At the GGA-PBEsol level, trigonal Na$_3$HF$_2$ (space group No. 164) shows a volume of 12.8 Å³/atom.
According to r²SCAN, monoclinic Be$_2$Zn$_2$SeS$_3$ (space group No. 5) has a volume of 17.5 Å³/atom.
According to GGA-PBEsol, Ag2ZnSnS4 (space group I-4) (at 4 GPa) has a volume of 21.1 Å³/atom.
According to GGA-PBEsol, tetragonal CdSiBi$_2$ (space group No. 122) (uniaxially strained by +1% along [100]) has a volume of 33.1 Å³/atom.